{"formula": "heavily carbon-doped GaSb (F-43m, 1.1×10²¹ dopant atoms/cm³ on 6.25% of the antimony sites)", "case": "regular array of uncharged dopant atoms, r2SCAN+rVV10-optimized cell of the undoped host, spin-orbit effects omitted", "xc": "LAK on r2SCAN geometries", "remark": "not checked against measurements", "band velocity renormalization v/v_undoped at the Fermi surface (corrected for Brillouin-zone folding)": 0.94, "unfolded spectral weight at the Fermi wave vector k_F [%]": 85, "fraction of the band's weight on carbon at the Fermi surface [%]": 1.2, "band weight on replaced host atom (undoped, at FS) [%]": 4.7}
{"formula": "interstitial Cl atom near the interface of a Si₄O₅N₂ layer on Si(001)", "case": "0.1 Å into the Si from interface 2, bonded to 1 Si at charge +1 and to 1 Si at charge -1, E_F at the Si VBM, vs. Cl₂ molecules", "xc": "HISS", "remark": "one site in one model; includes a wider rearrangement of the stack; not checked against measurements", "E^f (q = +1) [eV]": -0.73}
{"formula": "solution-phase oxidation of the Si-Si linkage of SiF₃-SiF₃ (a molecular cluster representing silicon) by H₂O₂ in water", "case": "stepwise oxidation mechanism, 3 additional explicit waters, etchant concentration 1 mol/L", "xc": "LC-ωPBE-D3(BJ)/SMD//B3LYP-D4", "remark": "this method missed its lab check", "free energy of the pre-reaction complex with respect to the isolated reactants at 25 °C [kJ/mol]": 8.8, "ΔG for forming the first intermediate, an adduct, from the separate reactants at 25 °C [kJ/mol]": 6.7, "G_rel of intermediate 2 (adduct, 25 °C, reference: reactants at infinite separation) [kJ/mol]": -19.2, "Gibbs free energy change at 25 °C from the isolated reactants to the third transition state (transfer of hydrogen) [kJ/mol]": -9.4, "Gibbs free energy change for forming the third intermediate (adduct) from the isolated reactants at 25 °C [kJ/mol]": -15.4, "relative Gibbs energy of intermediate 4 (adduct, 25 °C, separated reactants taken as zero) [kJ/mol]": -7.4}
{"formula": "single Mg adatom at an A-type step on Mg(0001)", "xc": "transition-state theory on PBEsol with r2SCAN+rVV10's prefactor", "remark": "the same calculation in r2SCAN+rVV10 missed its lab check on barriers; only a scale, as the barrier is under 3 kT", "interlayer mass-transport rate per path, hopping mechanism, downward, at 400 °C [s⁻¹]": 3.2e+11}